DFT results

formula & space group & case & theory & remark & result \\
\hline
Fe$_{2}$Co & R32 & (0001)-plane biaxial strain: -0.75% & DFT-PBEsol & - & mean density of states in a window of roughly ±0.2 eV centred on E$_{F}$ 1.400 states/eV per atom; average in-plane stress (tensile positive) -5.288 GPa \\
Al$_{2}$NP & P$\bar{4}$m2 & - & PET-OMAD-S (machine-learned potential) & - & formation enthalpy -0.76 eV/atom \\
1T-hafnium(IV) sulfide & P$\bar{3}$m1 & (0001)-plane biaxial strain: +1.5% & PET-OMAD-S+D3(BJ) (machine-learned potential) & - & volume 20.7 Å3/atom \\
AgMnOsO$_{4}$ & P4$_{1}$22 & - & DFT-r2SCAN & - & net spin moment 0.80 μB per atom \\
Ba$_{2}$ZrTiO$_{6}$ & P4/mmm & -1% strain applied along the [001] axis & DFT-PBE & - & strain energy 1.129 meV atom⁻¹; uniaxial stress (+ tensile, − compressive) -2.505 GPa \\
ordered AlTe$_{0.5}$Se$_{0.5}$ & R3m & - & r2SCAN+D3(BJ) & - & volume 28.1 Å3/atom \\
lithium bismuthate & R$\bar{3}$c & - & MACE-MPA-0 (machine-learned potential) & - & C$_{44}$ 55.82 GPa \\
TiSi$_{3}$O$_{8}$ & C2 & lattice fixed to that of Si$_{3}$GeO$_{8}$ & DFT-PBE & - & mean nearest-neighbour distance 1.644 angstrom; mean Ti-site bond distance (CN = 4) 1.814 angstrom \\
Sc2YN3 & P-3m1 & - & SevenNet-l3i5 (machine-learned potential) & - & bulk elastic modulus 175 GPa \\
Ge$_{4}$N$_{4}$OS & Cm & +2% strain applied along the [010] axis & SevenNet-0 (machine-learned potential) & - & strain energy 2.291 meV atom⁻¹; uniaxial stress (+ tensile, − compressive) 2.469 GPa \\
α-selenium(I) bromide & - & at 8 gigapascals & DFT-r2SCAN & doubtful & orientationally averaged effective hole mass (harmonic average) 0.513 mₑ \\
Ag$_{3}$CuIn$_{4}$ & Pmm2 & - & DFT-PBEsol & - & calculated bandgap 0.00 eV \\